r²SCAN+U predicts that Ba4Fe2MoO12W (space group #5) has a Mo–O nearest-neighbor distance of 1.90 Å, a W–O nearest-neighbor distance of 1.90 Å, a Fe–O nearest-neighbor distance of 2.07 Å and a Ba–O nearest-neighbor distance of 2.83 Å.

r2SCAN meta-GGA gives Ba2C2Rh (space group #164) a closest C–C contact distance of 1.30 Å, a Rh–C nearest-neighbor distance of 2.01 Å and a Ba–C nearest-neighbor distance of 2.98 Å.

r2SCAN meta-GGA predicts that AsCoTe (space group #31) has a Co–As nearest-neighbor distance of 2.38 Å and a Co–Te nearest-neighbor distance of 2.51 Å.

r²SCAN+rVV10 gives Cl6Eu4O (space group #186) a Eu–O nearest-neighbor distance of 2.32 Å and a Eu–Cl nearest-neighbor distance of 2.92 Å.

r2SCAN meta-GGA gives CuLiZn6 (space group #25) a Cu–Zn nearest-neighbor distance of 2.60 Å, a closest Zn–Zn contact distance of 2.63 Å and a Li–Zn nearest-neighbor distance of 2.64 Å.

r2SCAN meta-GGA gives Y(HSO4)3·H2O (space group #2) a H–O nearest-neighbor distance of 0.97 Å, a S–O nearest-neighbor distance of 1.45 Å and an Y–O nearest-neighbor distance of 2.30 Å.

r2SCAN meta-GGA predicts that Ti3Fe3Ge2Si (space group P-62m) has a Fe–Si nearest-neighbor distance of 2.34 Å, a Fe–Ge nearest-neighbor distance of 2.48 Å and a Ti–Ge nearest-neighbor distance of 2.60 Å.

r²SCAN+rVV10 predicts that C12H16Cl2CuN4O4 (space group #14) has a H–O nearest-neighbor distance of 0.97 Å, a N–H nearest-neighbor distance of 1.02 Å, a H–C nearest-neighbor distance of 1.08 Å, a C–O nearest-neighbor distance of 1.26 Å, a N–C nearest-neighbor distance of 1.32 Å and a N–Cu nearest-neighbor distance of 1.94 Å.